With HISS + transition-state theory with a kT/h prefactor, we obtain for oxygen vacancy (V_O) in the vicinity of the Si$_{4}$O$_{5}$N$_{2}$/Si(001) interface (1.3 Å into the Si from interface 2, total charge 0, reaction: Si-Si + H2 → Si-H + H-Si) (remark: one path at one site in one model; not checked against measurements) a log10 of the zero-point-corrected forward rate per second (at 125 °C) of -1.0, a log10 of the zero-point-corrected forward rate per second (at 400 °C) of 4.9, a log10 of the zero-point-corrected reverse rate per second (at 125 °C) of -7.5 and a log10 of the zero-point-corrected reverse rate per second (at 400 °C) of 1.1.